DFT results

DFT-r2SCAN gives an In atom (bonded to 6 O at 2.12 to 2.43 Å) in In-Zn-O in the amorphous phase (In:Zn at. ratio 1:2) (non-defective cell, melt-quench realization 7) (remark: such values missed their lab check, which had only other elements; a learned potential made the glass) a ¹¹⁵In NQCC (C_Q) of 132 MHz and a η (EFG) of 0.29.